Computed values

We ran r²SCAN molecular dynamics on the recoil ejection of O from the surface of chlorinated monoclinic HfO2(-111), with 2.3 terminal Cl and 6.9 bridging Cl per nm² (kick along the outward normal to the O atom, which has 4 O-Hf bonds to the surface and lies 3.14 Å below the highest atom, 1.31 nm² cell at 0 K, one trajectory after a recoil of 13.65 eV) and found that its force pulling the O back (at 4.25 fs) is 3.15 eV/Å, its force pulling the O back (at 8.78 fs) is 5.31 eV/Å, its force pulling the O back (at 13.02 fs) is 6.71 eV/Å, its force pulling the O back (at 19.13 fs) is 3.97 eV/Å, its force pulling the O back (at 26.32 fs) is 0.77 eV/Å and its force pulling the O back (at 32.56 fs) is 1.42 eV/Å.